We ran GGA-PBE on monoclinic FeMnAs₂O₆ (space group Cm) (+1% biaxial strain in the (001) plane) and found that its mean atomic volume is 13 A^3/atom.

We ran r²SCAN on orthorhombic CuLaSrO₄ (space group Cmmm) (-2.4% biaxial strain in the (001) plane) and found that its electronic density of states near the Fermi level (within about 0.4 eV) is 0.241 states/eV per atom, its energy difference ΔE with respect to the unstrained lattice is 12.42 meV/atom and its average in-plane stress (σxx + σyy)/2 (tensile > 0) is -6.397 GPa.

We ran GGA-PBEsol on orthorhombic Ti₂ZrHfSe₈ (space group Pmm2) (+1% biaxial strain in the (001) plane) and found that its mean atomic volume is 24 A^3/atom.

We ran PBE0@PBE on rhombohedral Sn₂ZnCdO₆ (space group R3) (+0.5% biaxial strain in the (0001) plane) and found that its calculated smallest valence-to-conduction band gap at the same k-point is 3.671 eV.

We ran HSE on ZrSn3S8 (space group P-3m1) (on the lattice of ZrSn3Se8) and found that its calculated energy band gap is 1.7 eV.

We ran LDA on trigonal PbTa₄C₄Sn (space group P3m1) (remark: doubtful: it includes the strain energy of another functional's geometry) and found that its enthalpy of formation is 0.2 eV atom⁻¹.

We ran r2SCAN+D3(BJ) on monoclinic Mo₄Se₅Te₃ (space group Pm) and found that its a is 5.860 angstrom, its b-axis lattice constant is 3.388 angstrom, its unit-cell parameter c is 13.57 angstrom, its theoretical density is 7.161 g/cm3, its ⟨dNN⟩ is 2.573 angstrom and its angle between the a and c axes of the conventional cell is 90.85 degrees.

When hexagonal iron arsenide (space group P6₃/mmc) (on the lattice of FeSb) is calculated with LDA, the net magnetic moment μ is 1.1 μ_B/atom.

When an atomically thin sheet of Sn₂HfSe₆ is calculated with revPBE, the electron affinity is 5.2 eV.

We ran LDA on rhombohedral AlB₅N₆ (space group R32) and found that its orientationally averaged effective hole mass (harmonic average) is 0.974 mₑ.

We ran GGA-PBEsol on C40 vanadium disilicide (+3% biaxial strain in the (0001) plane) and found that its a is 4.661 angstrom, its unit-cell parameter c is 6.261 angstrom, its theoretical density is 4.529 g/cm3, its ⟨dNN⟩ is 2.475 angstrom, its shortest V nearest-neighbour distance is 2.492 angstrom and its longest V bond length in the first coordination shell is 2.723 angstrom. In the lab, unstrained VSi2 (C40, P6222) shows a = 4.572, c = 6.373 Å and a density of 4.63 g/cm³.

We ran PET-OMat-S (machine-learned potential) on cubic OsWTa₂ (space group Fm3̄m) and found that its bulk elastic modulus is 266 GPa.

When tetragonal Ni₆Pt₅Mn (space group P4/mmm) (+2% biaxial strain in the (001) plane) is calculated with LDA, the net magnetic moment μ is 0.7 μ_B/atom.

We ran MACE-MPA-0 (machine-learned potential) on trigonal titanium orthosilicate (space group P3̄m1) and found that its GH is 27.17 GPa, its VRH Young's modulus is 75.32 GPa, its stiffness matrix element C11 is 141.2 GPa, its stiffness matrix element C12 is 82.80 GPa, its stiffness matrix element C13 is 86.22 GPa and its stiffness matrix element C33 is 218.9 GPa.

We ran MACE-MPA-0 (machine-learned potential) on tetragonal NiCo₇Fe₈ (space group P4/mmm) and found that its mean atomic volume is 12 A^3/atom.

When LaHfNO2 (space group Pmma) (at 12 GPa) is calculated with GGA-PBEsol, the mean atomic volume is 13 A^3/atom.